DFT results

When Ni$_\text{Al}$ in AlN (aluminium nitride) (substituted fraction x = 1/36) is calculated with BEEF-vdW, the net spin moment of the cell is 3.001 μB and the largest spin moment on one atom is 1.668 μB. When the (010) surface of ScVO$_{4}$ (scandium orthovanadate) (space group P2/c, no. 13) (5.2 Å thin film) is calculated with r2SCAN meta-GGA, the mean distance to the nearest neighbour is 1.787 Å, the distance between the film's outermost nuclei is 4.359 Å and the shortest distance between two atoms is 1.673 Å. We ran HSE06 hybrid DFT on the (010) HfW$_{2}$RuO$_{8}$ surface (space group Cmm2, no. 35) (6.9 Å thin film) and found that its work function is 4.85 eV. We ran PET-OMAD-S (machine-learned potential) on GeSi4 (space group I41/amd) and found that its volume is 20.5 Å³ per atom.